First-principles data

one Sc atom filling a single Mo vacancy 3.1 Å beneath the Si-terminated (112) facet of tetragonal-phase MoSi₂ by rev-vdW-DF2 (remark: this method missed its lab check on pure metals) -> E_sub (Sc replacing Mo, solid Sc and Mo as references) 0.55 eV, segregation energy E_seg with respect to the same type of site at a depth of 5.0 Å (negative if this site is favoured) -0.72 eV
Si(110) slab with H atoms on the remaining surface sites, band of the antisymmetric deformation of GeH3 bonded to Ge (2 modes per cell) at the reacting site before the step GeH3* → GeH* + H2(g) (at two bonded surface atoms (Ge-GeH3 and Ge-H)), supercell cross-section 1.3 nm² by r²SCAN+rVV10 -> ω_harm (lowest mode of the band) 875 cm^-1, harmonic wavenumber of the highest mode in the band 880 cm^-1
amorphous oxide with a metal composition of In:Ga:Zn = 3:1:2, Zn atom (neighbours O at 1.96, 1.98, 2.02, 2.07 and 2.45 Å; nearest metal Ga at 2.93 Å; 2.88 Å from the defect) at interstitial H (charge 0; as H on metal; nearest metals Zn at 1.7 Å, In at 1.9 Å, In at 2.8 Å, Zn at 2.9 Å and Zn at 3.0 Å) by LAK on r²SCAN geometries (remark: a learned potential made the glass; the structure isn't a minimum in HSE06; this form is never the stable one in HSE06) -> Ns↑ − Ns↓ in the atom's PAW sphere -0.003 electrons, α minus β p-electron population in the atom's PAW sphere -0.002 electrons, d spin density integrated over the atom's PAW sphere 0.006 electrons
hydroxylated monoclinic HfO2(-111), with 2.3 terminal OH and 2.3 bridging OH per nm², reaction OH* + MeSO3H → O3SMe* + H2O (surface group's replacement), 1.31 nm² cell by RPBE//r²SCAN+rVV10 (remark: not checked against measurements; no saddle was found; the barrier from the intact adsorbed state is unknown) -> overall reaction barrier, maximum energy rise from any state to a subsequent state, including product desorption 0.58 eV
gas-phase reaction Hf(MeCp)(NH2)3 → Hf(MeCp)(NH2)2 + NH2 by ωB97M-V//PBE0-D3(BJ) (remark: not checked against measurements) -> bond strength as the dissociation enthalpy at T = 298 K 428.3 kJ mol⁻¹, ΔG_rxn at 298 K and 1 bar 376 kJ mol⁻¹, ΔG_rxn at 500 K and 1 bar 342 kJ mol⁻¹, ΔG_rxn at 700 K and 1 bar 309 kJ mol⁻¹
model SiOCH: methylated a-SiO₂, 2.8 Si-CH₃ nm⁻², 1.4 OH nm⁻², bis(ethylcyclopentadienyl)ruthenium adsorbed on a full inhibitor layer of methanesulfonic acid (bound by MeSO3H + OH* → CH3SO3* + H2O; 0.7 per nm²), simulation cell cross-section 1.45 nm² by optB88-vdW//r²SCAN+rVV10 (remark: not checked against measurements; one patch of a glass that a learned potential made; the slab may have a lower form) -> E_ads of the molecule (negative = bound) -0.87 eV
isolated C⁰–F⁰ atom pair, best candidate found for the electronic ground state by scalar-relativistic r²SCAN -> energy of the HOMO with the atoms 0.05 Å apart -6.83 eV, energy of the HOMO with the atoms 0.07 Å apart -6.04 eV, energy of the HOMO with the atoms 0.1 Å apart -5.60 eV, energy of the HOMO with the atoms 0.125 Å apart -5.43 eV, energy of the HOMO with the atoms 0.15 Å apart -5.46 eV, energy of the HOMO with the atoms 0.2 Å apart -5.25 eV
OH-containing amorphous SiO₂ (OH/Si molar ratio 1/6, cell composition Si₃₆O₇₅H₆), reaction Si-OH + NH3 → Si-NH2 + H2O of one molecule with one Si-OH bond, scissile bond 1.61 Å, one site picked for a low-lying TS, Si reaction center bound to 4 O, departing O bound to 1 H and 1 Si at 131° from the scissile bond by PBE0-D3(BJ) on r²SCAN+rVV10 geometries (remark: barely checked against measurements; the glass is a bond-switching model; other bonds change too; probably about 0.2 eV too low, to judge by coupled cluster on molecules; the highest of 2 saddles) -> ETS (vs. free gas + empty glass) 0.84 eV, reaction barrier measured from the molecule's most stable state beside the bond 1.11 eV
amorphous Ga-Zn-O with Ga:Zn = 5:1, Ga atom (neighbours O at 1.88, 1.92, 1.92, 1.99 and 2.00 Å; nearest metal Ga at 2.72 Å; 3.74 Å from the defect) at an O vacancy (charge +1; the missing O was bonded to 2 Ga and 1 Zn; nearest metals Ga at 1.9 Å, Ga at 2.0 Å, Zn at 2.5 Å, Ga at 3.0 Å and Ga at 3.2 Å) by HSE06 on r²SCAN geometries (remark: not checked against measurements; a learned potential made the glass; this method's Ga and In couplings were 30 to 70% too small in two measured radicals; the isotropic part lacks core polarization; this form is never the stable one in HSE06) -> isotropic hyperfine parameter for ⁶⁹Ga 30.0 MHz, gallium-69 principal hyperfine value of least magnitude 28.8 MHz, gallium-69 principal hyperfine parameter A of intermediate magnitude 29.1 MHz, largest-magnitude principal value of the ⁶⁹Ga hyperfine tensor 32.0 MHz
interstitial hydrogen in a stack of amorphous HfO₂ sandwiched between Pt(111) electrodes, 3.0 angstrom beneath interface no. 1 within the electrode, 9.9×10¹³ per square centimetre by DFT-HSE06 (remark: one site in one model; run without spin) -> charge state of the H atom by Bader charge partitioning -0.01 e
thermal ALD of Ru on Ru(0001) from RuOF4, then AlH3(N(CH3)3), doses: 10 Pa for 2 s then 100 Pa for 10 s, with 5 s purges by a mean-field microkinetic model on r²SCAN+rVV10//rev-vdW-DF2 (worse than guessing on published processes) (remark: this model missed its lab check; no growth of Ru, with solid Al2O3 favoured; that may be false, as this functional puts deposition too far uphill; the co-reactant alone keeps depositing its own metal) -> net Ru GPC at 200 °C 0.00 atoms/nm², net Ru GPC at 300 °C 0.00 atoms/nm², net Ru GPC at 400 °C 0.00 atoms/nm²
amorphous oxide with a metal composition of In:Ga:Zn = 5:1:6, In atom (with a share of the trapped electrons; neighbours O at 2.15, 2.19, 2.30 and 2.46 Å; nearest metal Zn at 2.64 Å; 4.89 Å from the defect) at interstitial H (charge -1; as a hydroxyl; nearest metals Zn at 2.1 Å, In at 2.4 Å, Zn at 2.5 Å, Zn at 2.6 Å and Zn at 2.9 Å) by r²SCAN ΔSCF (remark: not checked against measurements; a learned potential made the glass; the structure isn't a minimum in HSE06; it may ionize in a larger cell; metals trap two of the electrons, and in HSE06 such forms are almost never as stable as charge +1; includes a lasting rearrangement of the glass; without the cell's charged background, about 0.2 eV higher per unit of positive charge) -> In 3d binding energy relative to the average for indium in the defect-free film -0.62 eV
β-silicon nitride (P6₃/m, hexagonal), C substituting for N, charge 0, spin 1/2, on the N site with 3 Si at a mean 1.73 Å, about C3h symmetry, nucleus: Si with 4 N at 1.73 to 1.74 Å, 3.38 Å from the atom with the most spin, mean of 6 alike by PBEsol on HSE06 geometries (remark: the isotropic part lacks core polarization) -> A_iso(²⁹Si) 1.85 MHz, anisotropic ²⁹Si hyperfine constant b (A∥ = a + 2b) -0.53 MHz
amorphous oxide with a metal composition of In:Ga:Zn = 2:1:1, O atom (bonded to 2 In, 1 Ga and 1 Zn at 1.94 to 2.25 Å), quenched sample no. 6, free of defects by HSE06 on r²SCAN geometries (remark: such values missed their lab check; a learned potential made the glass; the sign means little, as η is near 1) -> ¹⁷O C_Q 1.96 MHz
ferroelectric LiNbO3 (R3c), Ti on Li's site by DFT-HSE06 (remark: this method missed its lab check on levels) -> 0–0 transition energy for hole capture starting from charge state +2 3.75 eV, Franck–Condon shift for hole capture at charge +2 1.14 eV, ⟨ħω⟩ (h⁺ capture, initial q = +2) 78 meV, lower-bound Huang-Rhys factor for capture of a hole by the defect with charge +2 14.7, classical barrier for nonradiative hole capture in charge state +2 1.49 eV, PL peak position for radiative hole capture by the +2 charge state 2.61 eV
amorphous form of InGaZnO₄, Zn atom (bonded to 5 O; 2.52 Å from the defect) at interstitial H (charge +1; as a hydroxyl; nearest metals Ga at 2.4 Å, Zn at 2.4 Å, Zn at 2.5 Å, Zn at 2.8 Å and Ga at 2.9 Å) by DFT-r2SCAN (remark: not checked against measurements; a learned potential made the glass; without the cell's charged background, about 0.2 eV higher per unit of positive charge; with the core hole its sign may differ) -> initial-state Zn 1s binding energy relative to the average for zinc in the defect-free film -0.28 eV, initial-state Zn 1s core-level shift (CLS) from the same atom's binding energy in the pristine structure -0.12 eV